Computed values

crystal  symmetry  case  method  average DOS within approximately ±0.4 eV of the Fermi level [states/eV per atom]  energy difference ΔE with respect to the unstrained lattice [meV/atom]  half-trace of the in-plane stress tensor (compression negative) [GPa]
HfSnS2Te2  No. 74  under biaxial strain of -1.2% in the (001) plane  PBEsol  0.325  1.463  -0.744